DFT results

With TASK on r2SCAN geometries, we obtain for cubic SrTiO3 (Pm-3m) doped with Sn on 3.7% of the Ti sites (6.2×10²⁰ cm⁻³) (periodic dopants in charge state q = 0, undoped lattice parameters from r2SCAN, w/o SOC) (remark: not checked against measurements; forms that distort the whole host were lower) a calculated Eg between filled and empty bands (doped supercell, sampled k-points) of 2.743 eV.
With TASK on r2SCAN geometries, we obtain for Re-doped β-Ga2O3 (C2/m, 8.33% of Ga sites substituted, 3.2×10²¹ cm⁻³) (periodic neutral impurity centers, 6 O in the first coordination shell, pristine r2SCAN lattice vectors, non-SOC calculation) (remark: not checked against measurements; a negative gap means that bands overlap) a calculated Eg between filled and empty bands (doped supercell, sampled k-points) of -0.101 eV.
Calculations on 2H-phase WSe2 (P63/mmc) with 2.08% F-for-Se substitution (dopant concentration 6.7×10²⁰ cm⁻³) (3D bulk layered phase, charge-neutral ordered dopants, undoped r2SCAN+rVV10 cell, dopant site with only a mirror plane (m), no spin-orbit) with TASK on r2SCAN+rVV10 geometries (remark: not checked against measurements; another form is close in energy, and other methods may prefer it; other states lie between the host-like edges) yield a calculated Eg between filled and empty bands (doped supercell, sampled k-points) of 0.895 eV.
With TASK on r2SCAN+rVV10 geometries, we obtain for HfS2:Nb (space group P-3m1) with Nb substituting 4.17% of Hf, [Nb_Hf] = 6.2×10²⁰ cm⁻³ (bulk layered crystal, periodic array of neutral dopants, at the undoped r2SCAN+rVV10 lattice, site symmetry 2/m, no spin-orbit coupling) (remark: not checked against measurements; another form is close in energy, and other methods may prefer it) a calculated Eg between filled and empty bands (doped supercell, sampled k-points) of 0.430 eV.
Calculations on InAlP2:C (P-4m2, [C] = 6.8×10²⁰ cm⁻³, 6.25% of In sites) (chemically ordered alloy, supercell of neutral dopants, lattice constants from undoped r2SCAN, m dopant site, SOC not included) with LAK on r2SCAN geometries (remark: not checked against measurements; another form is close in energy, and other methods may prefer it; other states lie between the host-like edges) yield a calculated Eg between filled and empty bands (doped supercell, sampled k-points) of 1.098 eV.
Calculations on 4H-SiC (space group P6₃mc) in which S replaces 6.25% of the C atoms (3.0×10²¹ cm⁻³) (neutral dopants periodically arranged on hexagonal sites (4 Si neighbors, symmetry 3m), undoped lattice constants from r2SCAN, SOC omitted) with TASK on r2SCAN geometries (remark: not checked against measurements; the structure may be peculiar to so small a cell; another form is close in energy, and other methods may prefer it) yield a calculated Eg between filled and empty bands (doped supercell, sampled k-points) of 0.811 eV.
Calculations on 2H-phase MoS2 (P63/mmc) with 2% Ti-for-Mo substitution (dopant concentration 3.7×10²⁰ cm⁻³) (layered bulk crystal, periodic neutral dopants, pristine r2SCAN+rVV10 cell, no SOC) with r2SCAN on r2SCAN+rVV10 geometries (remark: not checked against measurements; its carriers just fill a band of the ordered array, and might be free in a random alloy) yield a calculated Eg between filled and empty bands (doped supercell, sampled k-points) of 0.171 eV.
Calculations on the P42/mnm phase of SnO2 containing 1.7×10²¹ selenium atoms per cm³ in place of 3.12% of its oxygen atoms (q = 0 dopants in a periodic supercell, undoped-host r2SCAN lattice parameters, site symmetry Cs, scalar-relativistic) with TASK on r2SCAN geometries (remark: not checked against measurements; another form is close in energy, and other methods may prefer it; other states lie between the host-like edges) yield a calculated Eg between filled and empty bands (doped supercell, sampled k-points) of 2.100 eV.